a-InGaZnO₄ (low density, 5.53 g/cc), O atom (bonded to 2 In, 1 Ga and 1 Zn at 1.92 to 2.18 Å), quenched, defect-free, sample ID 2
functional: r2SCAN meta-GGA
remark: such values missed their lab check; a learned potential made the glass
¹⁷O quadrupole coupling constant (C_Q): -2.43 MHz
electric-field-gradient (EFG) asymmetry η: 0.67